Computed values

Pd3Bi2S2 in C2/m, Mn substituting for Pd (site 2 of 3), 1 in 12 / r2SCAN / density of states N(E) averaged over approximately E$_F$ ± 0.4 eV: 0.318 states/eV per atom / near-E$_F$ spin polarization: -4.48 % / total magnetization of the cell: 3.21 Bohr magnetons / highest spin moment of any atom: 3.454 Bohr magnetons
Sn$_3$Ge$_2$ in Cm / vdW-DF-cx / density of states N(E) averaged over approximately E$_F$ ± 0.4 eV: 0.102 states/eV per atom
HfNi$_2$Si$_2$ in I4/mmm, point defect $\mathrm{Mn_{Si}}$, 1 in 10 / r2SCAN / density of states N(E) averaged over approximately E$_F$ ± 0.4 eV: 0.575 states/eV per atom / near-E$_F$ spin polarization: -0.31 % / total magnetization of the cell: 3.838 Bohr magnetons / highest spin moment of any atom: 3.396 Bohr magnetons
TaMo$_3$S$_7$Te in P3m1, neutral point defect $\mathrm{Ta_{i}}$, 36-atom cell / rMS-RPBEl / density of states N(E) averaged over approximately E$_F$ ± 0.4 eV: 0.225 states/eV per atom
TiNi2Al5 in I4/mmm / PBEsol / density of states N(E) averaged over approximately E$_F$ ± 0.4 eV: 0.327 states/eV per atom
Y$_4$AsP$_2$ in P2$_1$/m, point defect $\mathrm{Lu_{Y}}$ (next to 4 P), 1 in 16 / r2SCAN / density of states N(E) averaged over approximately E$_F$ ± 0.4 eV: 0.536 states/eV per atom
NiPtSi$_4$ in P4/mmm / r2SCAN / density of states N(E) averaged over approximately E$_F$ ± 0.4 eV: 0.265 states/eV per atom
fcc Cu, point defect $\mathrm{As_{Cu}}$, 1 in 27 / HSE06 (remark: doubtful) / density of states N(E) averaged over approximately E$_F$ ± 0.4 eV: 0.250 states/eV per atom
Ti3SnC in Cmcm, neutral Sn-on-C antisite, 30-atom cell / OFR2 (remark: doubtful: the average over energy may be far from the value at the Fermi level itself, and can even change the other way) / density of states N(E) averaged over approximately E$_F$ ± 0.4 eV: 0.684 states/eV per atom
Mg$_5$PtZn$_4$ in P4/mmm, point defect $\mathrm{Al_{Mg}}$ (next to 6 Mg and 8 Zn), 1 in 20 / r2SCAN (remark: doubtful) / density of states N(E) averaged over approximately E$_F$ ± 0.4 eV: 0.273 states/eV per atom
Ti$_2$Pd$_2$InGa in P$\bar{6}$m2, point defect $\mathrm{Mn_{Ti}}$, 1 in 12 / MS1 / density of states N(E) averaged over approximately E$_F$ ± 0.4 eV: 0.589 states/eV per atom / near-E$_F$ spin polarization: -1.68 % / total magnetization of the cell: 3.943 Bohr magnetons / highest spin moment of any atom: 3.991 Bohr magnetons
Y$_2$PdGa$_7$ in P$\bar{4}$m2, point defect $\mathrm{Cd_{Ga}}$ (site 2 of 5), 1 in 28 / r2SCAN / density of states N(E) averaged over approximately E$_F$ ± 0.4 eV: 0.274 states/eV per atom
anti-CdI2-type Ti$_2$O, point defect $\mathrm{Mn_{Ti}}$, 1 in 18 / r2SCAN / density of states N(E) averaged over approximately E$_F$ ± 0.4 eV: 0.412 states/eV per atom / near-E$_F$ spin polarization: 16.99 % / total magnetization of the cell: 3.795 Bohr magnetons / highest spin moment of any atom: 3.722 Bohr magnetons
ZrTiTe$_4$ in P2/m, point defect $\mathrm{Ru_{Ti}}$, 1 in 4 / optPBE-vdW / density of states N(E) averaged over approximately E$_F$ ± 0.4 eV: 0.441 states/eV per atom
LaAl$_4$ in I4/mmm, neutral point defect $\mathrm{V_{Al}}$ (4-fold site), 25-atom cell / LDA / density of states N(E) averaged over approximately E$_F$ ± 0.4 eV: 0.481 states/eV per atom
Rh2Al5 in P63/mmc, Sn substituting for Al (next to 8 Al and 4 Rh), 1 in 20 / BLYP / density of states N(E) averaged over approximately E$_F$ ± 0.4 eV: 0.226 states/eV per atom
Ag$_3$AuIn$_8$ in P422 / PBEsol (remark: doubtful) / density of states N(E) averaged over approximately E$_F$ ± 0.4 eV: 0.350 states/eV per atom
TiAg$_2$Al$_9$ in P4/mmm, neutral point defect $\mathrm{V_{Al}}$ (site 1 of 4), 48-atom cell / HSE06 / density of states N(E) averaged over approximately E$_F$ ± 0.4 eV: 0.320 states/eV per atom
HfRuCoAl in F-43m, Zn substituting for Al, 1 in 8 / HSE06 / density of states N(E) averaged over approximately E$_F$ ± 0.4 eV: 0.223 states/eV per atom
Sr$_2$NiBiO$_6$ in I4/mmm / r2SCAN / density of states N(E) averaged over approximately E$_F$ ± 0.4 eV: 0.118 states/eV per atom
Ru4Cu3Al7 in P4/mmm, Ga substituting for Al (site 3 of 4), 7.14% Ga / OFR2 / density of states N(E) averaged over approximately E$_F$ ± 0.4 eV: 0.329 states/eV per atom
YRu$_2$Ge$_2$ in I4/mmm, point defect $\mathrm{As_{Ge}}$, 1 in 10 / r2SCAN / density of states N(E) averaged over approximately E$_F$ ± 0.4 eV: 0.462 states/eV per atom
Ta$_4$B$_3$Sn in P6$_3$/mmc, neutral point defect $\mathrm{Sn_{Ta}}$ (6-fold site), 48-atom cell / LDA / density of states N(E) averaged over approximately E$_F$ ± 0.4 eV: 0.289 states/eV per atom
MoMnGaC in P6$_3$mc, point defect $\mathrm{N_{C}}$, 1 in 8 / PBEsol / density of states N(E) averaged over approximately E$_F$ ± 0.4 eV: 0.536 states/eV per atom / near-E$_F$ spin polarization: -29.19 % / total magnetization of the cell: 14.29 Bohr magnetons / highest spin moment of any atom: 1.707 Bohr magnetons
Sc$_2$Hf$_2$N$_3$ in P$\bar{1}$, neutral point defect $\mathrm{C_{i}}$, 28-atom cell / BLYP / density of states N(E) averaged over approximately E$_F$ ± 0.4 eV: 0.291 states/eV per atom
D019 Ti$_3$Sn in P6$_3$/mmc, point defect $\mathrm{Cd_{Sn}}$, 1 in 6 / PBEsol / density of states N(E) averaged over approximately E$_F$ ± 0.4 eV: 1.196 states/eV per atom
ZrPdNiSn in F-43m, neutral Ni-on-Sn antisite, 32-atom cell / r2SCAN / density of states N(E) averaged over approximately E$_F$ ± 0.4 eV: 0.529 states/eV per atom
CrAl$_8$ in I4/mmm, neutral point defect $\mathrm{H_{i}}$, 27-atom cell / r2SCAN / density of states N(E) averaged over approximately E$_F$ ± 0.4 eV: 0.421 states/eV per atom / near-E$_F$ spin polarization: 4.02 % / total magnetization of the cell: 9.849 Bohr magnetons / highest spin moment of any atom: 3.133 Bohr magnetons
In$_3$Ga$_3$P$_2$Sb$_4$ in Cm, point defect $\mathrm{Sn_{In}}$ (site 1 of 3), 1 in 9 / PBEsol / density of states N(E) averaged over approximately E$_F$ ± 0.4 eV: 0.141 states/eV per atom
orthorhombic MnAl$_6$, point defect $\mathrm{Si_{Al}}$ (site 2 of 3), 8.33% Si / r2SCAN+rVV10 / density of states N(E) averaged over approximately E$_F$ ± 0.4 eV: 0.322 states/eV per atom
Ti$_5$Ru$_8$Al$_3$ in P2/m, neutral point defect $\mathrm{V_{Ti}}$ (next to 1 Al, 8 Ru and 5 Ti), 32-atom cell / SG4 / density of states N(E) averaged over approximately E$_F$ ± 0.4 eV: 0.686 states/eV per atom
BaAu$_2$GaSi in P4/nmm, neutral point defect $\mathrm{V_{Ba}}$, 30-atom cell / vdW-DF-cx / density of states N(E) averaged over approximately E$_F$ ± 0.4 eV: 0.502 states/eV per atom